Calculated properties

When LuCu6N8 (Fm-3m) is calculated with DFT-PBEsol, the theoretical electronic band gap is 0.00 eV. When delta-Sb2Te (uniaxial [11-20] strain of +3%) is calculated with OFR2, the theoretical electronic band gap is 0.00 eV. When In3GaAl6As6Sb4 (C2) is calculated with DFT-HSE06, the theoretical electronic band gap is 1.39 eV. When Zr3SiP (Cmcm) is calculated with HSEsol, the theoretical electronic band gap is 0.00 eV. We ran DD-RSH-CAM on TlBiS2 (R3m) and found that its theoretical electronic band gap is 0.77 eV. Experimentally, TlBiS2 (R-3m) has a band gap of 0.4 eV. We ran DFT (LDA) on Hg3STe2 (Imm2) (using the Cd3STe2 cell parameters) and found that its theoretical electronic band gap is 0.00 eV. When CSe2 (P42/mnm) (P42/mnm starting geometry) is calculated with GW (G0W0 from r²SCAN), the theoretical electronic band gap is 4.89 eV. When Nb5Ta4Co (P4/mmm) (using the Nb5Mo4Co cell parameters) is calculated with DFT (LDA), the theoretical electronic band gap is 0.00 eV. We ran optB88-vdW on W2Mo2CrN5 (P3m1) and found that its theoretical electronic band gap is 0.00 eV. When Pd4AuCuSn4 (Pm) (+3.6% strain along the [010] axis, no transverse cell relaxation) is calculated with r²SCAN+SOC, the theoretical electronic band gap is 0.00 eV. We ran DFT-PBEsol on B5PBi2Sb2 (Imm2) and found that its theoretical electronic band gap is 0.00 eV. When Hf2FeSi (Amm2) is calculated with DFT-PBEsol, the theoretical electronic band gap is 0.00 eV. When Sb4Ta2O11 (P-1) is calculated with HSE12s, the theoretical electronic band gap is 3.81 eV. When Sn4Ge5Si5 (R3m) (+2% (0001) biaxial strain) is calculated with DFT-HSE06, the theoretical electronic band gap is 0.00 eV. When La2Rh3Al (R-3m) is calculated with DFT-HSE06, the theoretical electronic band gap is 0.00 eV. We ran PBEsol0 on BeP2 (P21/c) (at 5 GPa) and found that its theoretical electronic band gap is 2.32 eV.